Computed values

## amorphous InGaZnO4 with 6.9 OH per nm², Si atom (in C6H15O3Si; bonded to 3 O, and to O of the surface) of the adsorbed product of the step O-H* + Si(OEt)4 → O-Si(OEt)3* + EtOH, coverage 0.86 per nm²
PBEsol ΔSCF on r2SCAN+rVV10 geometries results
remark: not checked against measurements; one small patch, and a learned potential made the glass; the surface is metastable, as it has a lower form; the product may have lower forms
core-level Si 2p3/2 binding-energy shift (relative to Si bonded to 4 O in gaseous Si(OEt)4): -0.73 eV

## OH-terminated amorphous SiO₂ (4.1 OH/nm²), reaction O-H* + O-Si(OEt)3* → (O)2Si(OEt)2* + EtOH (later ligand exchange; following O-H* + Si(OEt)4 → O-Si(OEt)3* + EtOH; the grafted Si is bonded to one O of the surface), 1.45 nm² cell
r2SCAN+rVV10 results
remark: one patch of a glass that a learned potential made
length of the new Si-O bond in the product: 1.64 Å
length of the new H-O bond in the product: 0.97 Å

## anatase titanium dioxide [I4₁/amd], Na-on-Ti substitution (Na_Ti), in the growth that favours it most, with chemical potentials relative to the elements of -2.66 eV for Na and -7.8 eV for Ti
r2SCAN with HSE06 band edges results
remark: not checked against measurements
formation energy with Fermi level at valence band top (charge +3): 2.66 eV
formation energy with Fermi level at valence band top (charge +2): 3.43 eV
formation energy with Fermi level at valence band top (charge +1): 4.38 eV
formation energy with Fermi level at valence band top (charge 0): 5.44 eV
formation energy with Fermi level at valence band top (charge -3): 9.05 eV
formation energy with Fermi level in mid gap: 3.60 eV

## w-aluminum nitride, Mg-vacancy pair (Mg_Al–V_N), in its lowest form at each charge
HSE results
remark: not checked against measurements
transition level above valence band (+2/+1): 1.23 eV
pressure coefficient of the transition level's height above the valence band (+2/+1): -28 meV/GPa
pressure coefficient of the transition level's depth below the conduction band (+2/+1): 72 meV/GPa

## HfO₂ in the polar orthorhombic (Pca2₁) phase with anion-site N (3.12%) and compensating vacancies on 1.56% of the O sites, (111) film at +2% biaxial strain, Hf32O61N2 cell
r2SCAN+rVV10 results
volume per cation site: 34.02 Å³
mean polar displacement of the anions from their fluorite sites: 0.255 Å
mean in-plane stress (positive if tensile): 7.2 GPa

## clean Cu(111) surface, reaction OctPO3H2 → C8H18O3P* + H* (by C-H scission; OctPO3H2 = octylphosphonic acid), 1.48 nm² cell
RPBE//r2SCAN+rVV10 results
remark: not checked against measurements
reaction energy (from the separated reactants to the adsorbed products): 2.06 eV

## amorphous In-Ga-Zn oxide (In:Ga:Zn = 3:2:1), H atom (of a hydroxyl; nearest O at 1.008 and 1.65 Å; its O has Ga at 1.89 Å (which has 3 O), In at 2.13 Å (6 O)) at an O vacancy holding two H (charge +2; as one H on metal and a hydroxyl; the missing O was bonded to 2 In, 1 Ga and 1 Zn; nearest metals Ga at 1.9 Å, Zn at 2.4 Å, In at 2.7 Å, In at 3.0 Å and In at 3.7 Å)
HSE06 on r2SCAN geometries results
remark: such values missed their lab check, which had only other elements; a learned potential made the glass
quadrupole coupling C_Q of ²H: 0.176 MHz
field-gradient asymmetry η: 0.10

## Ga-doped monoclinic Hf₀.₅Zr₀.₅O₂ (P21/c) with Ga on 6.25% of cation sites and charge-compensating vacancies on 1.56% of O sites, clamped to the polar phase's (001) plane at -2% biaxial strain, in its own lowest orientation, one quasi-random Hf15Zr15Ga2O63 cell
r2SCAN+rVV10 results
remark: not checked against measurements
shortest edge of the pseudocubic cell: 4.926 Å
middle edge of the pseudocubic cell: 5.139 Å
longest edge of the pseudocubic cell: 5.345 Å

## amorphous In-Ga-Zn-O (In:Ga:Zn = 3:1:1), H atom (neighbours In at 1.79 Å (which has 5 O), Ga at 1.84 Å (4 O); nearest O at 2.37 and 2.44 Å) at interstitial H (charge -1; as H on metal; nearest metals In at 1.8 Å, Ga at 1.8 Å, In at 3.1 Å, Ga at 3.1 Å and In at 3.4 Å)
HSE06 on r2SCAN geometries results
remark: such values missed their lab check, which had only other elements; a learned potential made the glass; usually not the lowest form at this charge
quadrupole coupling C_Q of ²H: 0.058 MHz
field-gradient asymmetry η: 0.45

## breakup of surface-bound HfNBr into an adsorbed HfN fragment and one bromine adatom on the hafnium/nitrogen-terminated (100) face of HfN
harmonic transition-state theory on RPBE//rev-vdW-DF2 results
remark: the program warned about an electronic state
log10 of the forward rate constant in s⁻¹ (200 °C): 6.9
log10 of the forward rate constant in s⁻¹ (300 °C): 7.8
log10 of the forward rate constant in s⁻¹ (400 °C): 8.5
log10 of the backward rate constant in s⁻¹ (300 °C, per site at unit coverages): 9.7

## a-HfO₂ with a surface OH coverage of 6.7 per nm², reaction O-H* + Ru(EtCp)2 → O-Ru(EtCp)* + EtCpH (Ru(EtCp)2 = bis(ethylcyclopentadienyl)ruthenium) at a full inhibitor layer of aniline (bound by aniline + OH* → C6H6N* + H2O; 4.2 per nm²), 1.19 nm² cell
optB88-vdW//r2SCAN+rVV10 results
remark: not checked against measurements; from a constrained structure, not a true saddle; one patch of a glass that a learned potential made
transition-state energy (relative to the separated reactants): 4.32 eV
activation barrier (from the adsorbed state): 5.32 eV
shift of the transition-state energy by the inhibitor (inhibited less uninhibited surface, each at its best site): 3.91 eV

## diamond (carbon), interstitial N atom (Nᵢ), charge +1, C2 but nearly C2v symmetry
r²SCAN results
bond length N-C (the shortest at the defect): 1.254 Å
net spin moment: 0 μB